Calculated properties

According to mTASK, Hf_Zr in rhombohedral Zr2V3Mn (R-3m) (site fraction 1/8) has an average DOS within approximately ±0.4 eV of the Fermi level of 0.951 states/eV per atom.
At the r2SCAN+rVV10 level, neutral Cd_Sb in tetragonal RaCdSbF (P4/nmm) (supercell of 32 atoms) (remark: doubtful) shows a total spin magnetic moment of the cell of 1 μB and a largest local spin magnetic moment μ_spin of 0.168 μB.
At the DFT-PBEsol level, LN-type ZnSnO3 shows a V/N of 11.3 Å³ per atom.
According to r2SCAN+SOC, Re substituting for Au in purple plague (AuAl2) (Fm-3m) (1 in 16) (remark: doubtful) has an average DOS within approximately ±0.4 eV of the Fermi level of 0.346 states/eV per atom.
At the DFT (LDA) level, neutral V_W (site 1 of 2) in trigonal W2Mo3AlN6 (P3m1) (supercell of 48 atoms) shows an average DOS within approximately ±0.4 eV of the Fermi level of 0.488 states/eV per atom.
According to DFT (r2SCAN), Pt substituting for Pd (12-fold site) in HfPd5Al (P4/mmm) (1 in 20) has an average DOS within approximately ±0.4 eV of the Fermi level of 0.191 states/eV per atom.
At the hybrid DFT (HSE06) level, orthorhombic CrIr5(010) (Cmmm) (17.0 Å thick layer) shows a magnetization M of 0.18 μB per atom.
At the DFT (r2SCAN) level, neutral Pd_i in hexagonal Sc3Pd2Zn3 (P-62m) (supercell of 24 atoms) shows a maximum atomic displacement in the host lattice of 0.289 Å.
At the DFT-PBEsol level, monoclinic V2PtNi8 (C2/m) shows a V/N of 11.1 Å³ per atom.
According to DFT (r2SCAN), monoclinic CaP4(010) (P21/c) (5.2 Å thick layer) has a specific surface energy of 0.73 J m⁻².
At the PET-OMat-S (machine-learned potential) level, Sc4HfPd5 (P4/mmm) (remark: without LO-TO splitting) shows a highest-frequency Γ mode without LO–TO splitting of 241 cm-1.
According to DFT-PBEsol, tetragonal La3Cr2N6(101) (I4/mmm) (11.2 Å thick layer) (remark: doubtful) has a largest local spin magnetic moment μ_spin of 0.922 μB.
At the hybrid DFT (HSE06) level, the (001) surface of ScFe4Si2 (P42/mnm) (7.4 Å film) shows an average DOS within approximately ±0.2 eV of the Fermi level of 0.367 states/eV per atom, a spin polarization near the Fermi level of -27.04 % and a largest local spin magnetic moment μ_spin of 3.030 μB.
At the PET-OMat-S (machine-learned potential) level, tetragonal Ta3Nb4Rh (P4/mmm) shows a G_H of 34.81 GPa, a Hill-averaged Young's modulus of 98.31 GPa, an elastic tensor component C11 of 236.4 GPa, an elastic tensor component C12 of 171.9 GPa, an elastic tensor component C13 of 152.7 GPa and an elastic tensor component C33 of 250.8 GPa.
At the PET-OMAD-S (machine-learned potential) level, orthorhombic La8Pt5AuPb2 (Fmm2) shows a max. Γ phonon freq. (computed cell) of 142.7 cm-1 and a mixing enthalpy with respect to Pmm2 La4Au3Pb and Pmm2 La4Pt3Pb of 4.249 meV per atom.
At the DFT (r2SCAN) level, the (100) surface of Sc2AlN3 (P21/m) (5.3 Å film) shows a work function φ of 3.32 eV.